According to DFT-r2SCAN, Al1 O6 Y3 (space group #148) has a mean Bader charge (Y) of 2.20 e, a mean Bader charge (Al) of 2.59 e and a mean Bader charge (O) of -1.53 e.